Calculated properties

Calculations on the removal of one surface atom as SiCl2(g) on monolayer H-terminated Si(111) (one H per top Si atom) after adsorbing 1.7 HCl molecules per nm² (1.15 nm² cell) with r2SCAN+rVV10 (remark: not checked against measurements; a rebuilt layer, which a real surface needn't reach; an upper bound) yield a removal energy (at the easiest site found, with any ligands taken from the surface) of 1.96 eV.
Calculations on the removal of one surface atom as InCl3(g) on initially bare In0.5Ga0.5As(110), after adsorbing 12.3 Cl per nm² (1.46 nm² cell) with HSE06//r2SCAN+rVV10 (remark: not checked against measurements; a rebuilt layer, which a real surface needn't reach; an upper bound; the alloy is an ordered stand-in) yield a removal energy (at the easiest site found, with any ligands taken from the surface) of 2.34 eV.
Calculations on the removal of one surface atom as AsO(g) on initially clean GaAs(110) after adsorption of 0.7 O atoms per nm² (1.35 nm² cell) with rev-vdW-DF2//r2SCAN+rVV10 (remark: not checked against measurements; a rebuilt layer, which a real surface needn't reach; an upper bound) yield a removal energy (at the easiest site found, with any ligands taken from the surface) of 4.27 eV.
Calculations on the removal of one surface atom as Mo(g) on initially clean Mo(100) after adsorption of 2.5 H atoms per nm² (0.79 nm² cell) with rev-vdW-DF2//r2SCAN+rVV10 (remark: not checked against measurements; an upper bound; r2SCAN+rVV10's magnetism here may be an artefact) yield a removal energy (at the easiest site found, with any ligands taken from the surface) of 7.28 eV.
With rev-vdW-DF2//r2SCAN+rVV10, we obtain for the removal of one surface atom as GeBr(g) on Ge(110):H (one H per top Ge atom) after 4.4 nm⁻² of the H is displaced by Br (1.36 nm² cell) (remark: not checked against measurements; an upper bound) a removal energy (at the easiest site found, with any ligands taken from the surface) of 3.61 eV.
Calculations on the removal of one surface atom as SiH4(g) on 4H-polytype SiC(000-1) with a single H on each top C atom, after it has adsorbed 8.1 H per nm² (0.98 nm² cell) with rev-vdW-DF2//r2SCAN+rVV10 (remark: not checked against measurements; a rebuilt layer, which a real surface needn't reach; an upper bound; not fully relaxed; on the hexagonally stacked one of this polytype's two terraces) yield a removal energy (at the easiest site found, with any ligands taken from the surface) of 4.08 eV.
With RPBE//r2SCAN+rVV10, we obtain for the removal of one surface atom as Rh(g) on initially clean Rh(111) after adsorption of 5.4 S atoms per nm² (0.75 nm² cell) (remark: not checked against measurements; an upper bound; r2SCAN+rVV10's magnetism here may be an artefact) a removal energy (at the easiest site found, with any ligands taken from the surface) of 6.32 eV.
Calculations on the removal of one surface atom as CCl(g) on diamond(111), with one H on each top C atom, after replacing 13.7 H per nm² by Cl (0.88 nm² cell) with r2SCAN+rVV10 (remark: not checked against measurements; an upper bound; its electronic state is in doubt; this coverage is unstable against its neighbours, or a lower structure was missed) yield a removal energy (at the easiest site found, with any ligands taken from the surface) of 5.88 eV.